Simulation summary

We ran HSE06 hybrid DFT on Ge-site P complexed with H in the vicinity of the Ge(001)–GeO2 interface (z = 3.6 Å into Ge, with z = 0 at interface 1) (remark: one site in one model; one charge is only metastable; the passivant doesn't stay bonded at the defect; this method missed its lab check) and found that its 0/-1 CTL with respect to the VBM of Ge is 1.06 eV, its 0/-2 CTL with respect to the VBM of Ge is 0.89 eV and its -1/-2 CTL with respect to the VBM of Ge is 0.71 eV.
When a Ge vacancy defect near the (001) Ge/SiO2 interface (depth 2.0 Å in Ge (interface 1), site coordinated by 4 Ge) is calculated with HISS (remark: one site in one model; not converged with the cell's size; the same calculation in HSE06 missed its lab check), the 0/-2 CTL with respect to the VBM of Ge is 0.35 eV.
When interstitial H near the Al2O3/Ge(001) interface (0.2 Å into the Ge from interface 1, the upper (001) face of Ge against Al2O3, bonded to 1 O at charge +1, bonded to 1 Ge at charge -1) is calculated with HISS (remark: one site in one model; one charge is only metastable; not converged with the cell's size; its depth differs with its charge; the same calculation in HSE06 missed its lab check), the +1/0 CTL with respect to the VBM of Ge is 1.65 eV.
We ran r2SCAN meta-GGA on a V_O–2H complex near the HfO2/Ge(001) interface (interface 1 (upper Ge(001) against HfO2) + 0.4 Å into a-HfO2) (remark: one site in one model; the passivant doesn't stay bonded at the defect; includes a wider rearrangement of the stack; the same calculation in HSE06 missed its lab check) and found that its +2/0 CTL with respect to the VBM of Ge is 0.25 eV.